Within PET-OMAD-S (machine-learned potential), Y2PtTe [R3m] is found to have an atomic volume of 26.2 Å³ per atom. A (010) film of CaMgO2 (about 9 Å thick, with Zn for the outermost Mg) was studied in DFT (PBEsol), where its CBM depth below vacuum equals 1.76 eV. Within r²SCAN-L, a (11-20) slab of ordered Sn0.2Ge0.8S0.4Se0.6 [R3m] (t_film = 7.8 Å) (remark: doubtful: the cells may differ in a second way, such as a distortion that only some of them made, so their differences needn't come from the stated change) is found to have a CBM depth below vacuum of 3.91 eV. HfZr2PtTe8 [P3m1] was studied in r²SCAN+D3(BJ)+SOC, where its mean density of states in a window of roughly ±0.4 eV centred on EF equals 0.270 states/eV per atom. Within hybrid DFT (HSE06), the Y_Mo defect in molybdenum phosphide [P3m1] (site fraction 1/18) is found to have a mean density of states in a window of roughly ±0.4 eV centred on EF of 0.334 states/eV per atom. The neutral Sn_Mg defect (8-fold site) in Mg6CoSn2 [P-62m] (27-atom supercell) was studied in optB86b-vdW, where its mean density of states in a window of roughly ±0.4 eV centred on EF equals 0.441 states/eV per atom, its spin polarization near EF equals -1.37 %, its net μ_spin per cell equals 0.358 Bohr magnetons and its maximum spin magnetic moment on a single atom equals 0.203 Bohr magnetons. Within DFT (PBEsol), Ge substituting for Ga (9-fold site) in Mg2Ga [P31c] (1 in 18) is found to have an avg. dopant–NN distance (9 neighbors) of 2.829 Å and a relative change in mean atomic volume of 0.002 %. Within HISS, YIn7 [Fm-3m] is found to have a mean density of states in a window of roughly ±0.4 eV centred on EF of 0.407 states/eV per atom. Ru3Pt5Al8 [Pm-3m] was studied in DFT (r2SCAN) (remark: doubtful), where its mean density of states in a window of roughly ±0.4 eV centred on EF equals 0.413 states/eV per atom. Within DFT (r2SCAN), the (100) surface of AgAl [P4/mmm] (12.8 Å film) is found to have a ⟨dNN⟩ of 2.773 Å, a film thickness (nucleus to nucleus) of 11.28 Å and a min. internuclear distance of 2.710 Å. A vanadium dopant on a platinum site in Zr2SnPtS8 [P-3m1] (site fraction 1/4) was studied in DD-RSH-CAM (remark: doubtful), where its computed maximum bandgap in the neighbourhood of the Fermi energy equals 0.578 eV. Within MEAM (force field), Fe2CoNi5 [Cmmm] is found to have a compression modulus of 192 GPa. Within WC, the Hg_Cd defect (next to 4 Te) in ordered Mg0.5Cd0.5Se0.25Te0.75 [R3m] (site fraction 1/8) (remark: doubtful: it includes the strain energy of another functional's geometry) is found to have an energy of substitution of 0.35 eV. Within PET-OMAD-S (machine-learned potential), InBPSb [P3m1] is found to have an atomic volume of 21.4 Å³ per atom. Within DFT (r2SCAN), the P_Sb defect (site 2 of 3) in Al6AsSb5 [C2] (site fraction 1/20) is found to have a computed maximum bandgap in the neighbourhood of the Fermi energy of 1.355 eV and a computed energy separation between the highest filled and lowest empty states of 1.355 eV. The neutral O_i defect in ordered Ge0.5Si6.5C [Cm] (32-atom supercell) was studied in GFN1-xTB (tight binding), where its mean density of states in a window of roughly ±0.4 eV centred on EF equals 0.151 states/eV per atom. Within DFT (r2SCAN), Ti substituting for Cr in Zr2CrZn [P4/mmm] (1 in 8) (remark: doubtful) is found to have an energy of substitution of -2.79 eV. A (11-20) slab of CuZnTe2 [P3m1] (t_film = 4.1 Å) was studied in DFT (PBEsol), where its mean density of states in a window of roughly ±0.2 eV centred on EF equals 0.480 states/eV per atom. Within hybrid DFT (HSE06), LiSr4Ta2NbO12 [I4/mmm] is found to have an atomic volume of 13.0 Å³ per atom. Ba3CaFe2O9 [P-3m1] was studied in SCAN+rVV10, where its maximum spin magnetic moment on a single atom equals 2.364 Bohr magnetons. A neutral Ir vacancy in V6IrGe [Pm-3] (32-atom cell) was studied in DFT (PBEsol), where its mean density of states in a window of roughly ±0.4 eV centred on EF equals 1.111 states/eV per atom. Ca2SnTe3 [P-3m1] was studied in PET-OMat-S (machine-learned potential), where its lowest zone-center optical phonon frequency (negative if imaginary) equals 53.24 cm⁻¹. Within DFT (LDA), the neutral v_Ge defect in Sn2GeSi9 [Pmm2] (48-atom simulation cell, with respect to the elemental phases) (remark: doubtful: it includes the strain energy of another functional's geometry) is found to have an energy of formation of 1.57 eV. Within DFT (PBEsol), a (110) slab of NbWGe4 [C2/m] (t_film = 6.2 Å) is found to have a computed band-gap energy of 0.00 eV. A (11-20) slab of LiRaFeF6 [P312] (t_film = 8.0 Å) was studied in DFT (PBEsol), where its ionization potential (IP) equals 6.43 eV. The neutral v_Zn defect (site 1 of 2) in ZrPt5Zn4 [P4/mmm] (40-atom supercell) was studied in r²SCAN+rVV10+SOC, where its mean density of states in a window of roughly ±0.4 eV centred on EF equals 0.359 states/eV per atom. Within hybrid DFT (HSE06), a (001) slab of V11Mo [Immm] (t_film = 19.0 Å) is found to have a computed band-gap energy of 0.00 eV. Within DFT (r2SCAN), Al substituting for W in SrWO4 [C2/c] (1 in 4) is found to have a net μ_spin per cell of 3 Bohr magnetons and a maximum spin magnetic moment on a single atom of 0.590 Bohr magnetons. D03 Fe3Ga was studied in MS1, where its mean density of states in a window of roughly ±0.4 eV centred on EF equals 0.860 states/eV per atom, its spin polarization near EF equals -51.32 % and its maximum spin magnetic moment on a single atom equals 2.459 Bohr magnetons. When it is measured, the ordered moment is 2.18 μB (for Fe, 298 K, site D). The Sc_Hf defect (16-fold site) in HfCr3 [C2/m] (site fraction 1/9) was studied in DFT (r2SCAN), where its a-axis lattice constant equals 8.651 Å, its unit cell dimension b equals 4.995 Å, its lattice parameter c equals 8.329 Å, its avg. dopant–NN distance (16 neighbors) equals 2.965 Å and its relative change in mean atomic volume equals 0.024 %. Within BEEF-vdW, Y6CoNiTe2 [Pm] (remark: doubtful: it includes the strain energy of another functional's geometry) is found to have a formation enthalpy of -0.66 eV/atom. Within DFT (LDA), the (010) surface of CuAlSSe [Cc] (3.8 Å film) (remark: doubtful: it includes the strain energy of another functional's geometry) is found to have a surface energy σ of 0.55 J m-2.